formula; system; theory; remark; log10 of the rate coefficient for crossing the barrier, in s⁻¹, at 400 °C; log10 of the rate coefficient for crossing the barrier, in s⁻¹, at 600 °C; log10 of the rate coefficient for crossing the barrier, in s⁻¹, at 800 °C; log10 of the rate coefficient for crossing the barrier, in s⁻¹, at 1000 °C
otherwise bare Si(001)-(2×1); "reaction In(CH3)2* → InCH3* + CH3* (decomposition of an adsorbed fragment; the group's CH3 moves to a surface Si atom that is three or more bonds from its site, and its In atom bonds to a surface Si atom that is two bonds from its site) at the two atoms of one dimer (Si-In(CH3)2 and Si-CH3), surface supercell of 2.36 nm²"; transition-state theory on RPBE//r²SCAN+rVV10; "r2SCAN+rVV10 missed its lab check on barriers; the path was followed in a higher electronic state; the surface rearranged as it relaxed"; 11.0; 11.4; 11.7; 11.8